Calculated properties

Q: What does HSE06 give for HfZrZnN [C2/m] (2 + 2 superlattice)?
A: The density of states within about 0.4 eV of the Fermi level is 0.330 states/eV per atom.

Q: What does LDA give for Sc₃SiS₂ [Immm]?
A: The density of states within about 0.4 eV of the Fermi level is 0.344 states/eV per atom.

Task: estimate the r2SCAN result for Nb3Te [Pm-3n].
Answer: density of states within about 0.4 eV of the Fermi level 0.487 states/eV per atom

Task: estimate the LDA result for C15 NbCo₂.
Answer: density of states within about 0.4 eV of the Fermi level 1.467 states/eV per atom

Q: What does AM05 give for LaFeGe [P4/nmm]?
A: The density of states within about 0.4 eV of the Fermi level is 0.961 states/eV per atom.

Task: estimate the PBEsol result for ordered Fe₂In₀.₅Ga₀.₅ [P3̄m1] (superlattice period 1 + 1).
Answer: density of states within about 0.4 eV of the Fermi level 0.564 states/eV per atom, spin polarisation near the Fermi level -24.85 %, shear modulus (Hill average) 53.16 GPa, Young's modulus (Hill average) 143.5 GPa, elastic constant C11 278.9 GPa and elastic constant C12 116.3 GPa

Task: estimate the PBEsol+SOC result for BaRh3Pb2 [P6/mmm].
Answer: density of states within about 0.4 eV of the Fermi level 0.509 states/eV per atom

Q: What does MGGAC give for Zr₂Co₂Ni [Immm]?
A: The density of states within about 0.4 eV of the Fermi level is 1.052 states/eV per atom.

Q: What does rSCAN give for TaTi [Pm-3m] (1 + 1 superlattice)?
A: The density of states within about 0.4 eV of the Fermi level is 1.744 states/eV per atom.

Task: estimate the HSE06 result for NiPtGe₄ [P2/m] (superlattice period 1 + 1).
Answer: density of states within about 0.4 eV of the Fermi level 0.288 states/eV per atom

Q: What does PBEsol give for LaYScGaC [Pmmm] (superlattice period 3 + 3)?
A: The density of states within about 0.4 eV of the Fermi level is 0.566 states/eV per atom.

Task: estimate the PBEsol result for Ti₄InPb [C2/m] (superlattice period 2 + 2).
Answer: density of states within about 0.4 eV of the Fermi level 1.087 states/eV per atom

Q: What does HSE06 give for ordered SrAl₀.₅In₀.₅Bi₂ [Pmma] (superlattice period 2 + 2) (remark: doubtful: the k-mesh, or the interpolation on it, may be too coarse)?
A: The density of states within about 0.4 eV of the Fermi level is 0.387 states/eV per atom.

Q: What does PBEsol give for Zn2VSe2S2 [C2] (1 + 1 superlattice)?
A: The density of states within about 0.4 eV of the Fermi level is 0.317 states/eV per atom, the spin polarisation near the Fermi level is 90.70 % and the largest spin moment on one atom is 1.023 μB.

Q: What does BEEF-vdW give for Sc₄CoZnGa₂ [R3̄m]?
A: The density of states within about 0.4 eV of the Fermi level is 0.548 states/eV per atom, the spin polarisation near the Fermi level is 5.81 % and the largest spin moment on one atom is 1.103 μB.

Q: What does r2SCAN give for CoNiInBi [Pmn2₁]?
A: The density of states within about 0.4 eV of the Fermi level is 0.740 states/eV per atom.

Q: What does r2SCAN+SOC give for anti-CdI2-type tantalum hemicarbide?
A: The density of states within about 0.4 eV of the Fermi level is 0.220 states/eV per atom.

Q: What does AM05 give for LiYCu₂P₂ [P3̄m1]?
A: The density of states within about 0.4 eV of the Fermi level is 0.096 states/eV per atom.

Q: What does LDA give for ordered Cd₀.₅Hg₀.₅Se [P4/mmm] (superlattice period 1 + 1)?
A: The density of states within about 0.4 eV of the Fermi level is 0.319 states/eV per atom.

Task: estimate the r2SCAN result for CdTiAlGa [Pmmm] (superlattice period 1 + 1).
Answer: density of states within about 0.4 eV of the Fermi level 0.347 states/eV per atom, shear modulus (Hill average) 64.17 GPa, Young's modulus (Hill average) 159.9 GPa, Poisson's ratio (Hill average) 0.246, longitudinal speed of sound in a polycrystal 5.457 km/s and transverse speed of sound in a polycrystal 3.167 km/s

Q: What does MVS give for TaPd [P4/nmm]?
A: The density of states within about 0.4 eV of the Fermi level is 0.534 states/eV per atom.

Q: What does rSCAN give for LaAlY₂Ag₄ [P4/mmm] (superlattice period 1 + 1)?
A: The density of states within about 0.4 eV of the Fermi level is 0.695 states/eV per atom.

Q: What does WC give for AgNiIn2 [P-6m2]?
A: The density of states within about 0.4 eV of the Fermi level is 0.511 states/eV per atom.

Task: estimate the WC result for Ti₆AlSn [P3̄m1] (superlattice period 2 + 2).
Answer: density of states within about 0.4 eV of the Fermi level 1.121 states/eV per atom

Task: estimate the LDA result for Mo₂RhCu₅ [Amm2].
Answer: density of states within about 0.4 eV of the Fermi level 0.855 states/eV per atom

Task: estimate the WC result for φ-AgIn₂ [I4/mcm].
Answer: density of states within about 0.4 eV of the Fermi level 0.403 states/eV per atom

Q: What does r2SCAN give for V₂Ru₂CoNiPt₂ [Pmmm] (superlattice period 2 + 2)?
A: The density of states within about 0.4 eV of the Fermi level is 0.829 states/eV per atom.

Q: What does AM05 give for D03-ordered triiron aluminide?
A: The density of states within about 0.4 eV of the Fermi level is 1.039 states/eV per atom, the spin polarisation near the Fermi level is -20.17 % and the largest spin moment on one atom is 2.328 μB.
In experiments on Fe3Al (Fm-3m), the ordered moment is 2.14 μB (D03, for Fe, the other Fe site, not Fe1).

Q: What does r2SCAN give for Hf2ZrTiC2Si2 [Pm] (1 + 1 superlattice)?
A: The density of states within about 0.4 eV of the Fermi level is 0.335 states/eV per atom.

Q: What does r2SCAN-L give for W2SiGe3 [Amm2]?
A: The density of states within about 0.4 eV of the Fermi level is 0.225 states/eV per atom.

Task: estimate the AM05 result for MnP-type zirconium monotelluride.
Answer: density of states within about 0.4 eV of the Fermi level 0.508 states/eV per atom

Task: estimate the HSE06 result for ordered GaSb₀.₅As₀.₅ [P3m1] (superlattice period 1 + 1).
Answer: density of states within about 0.4 eV of the Fermi level 0.022 states/eV per atom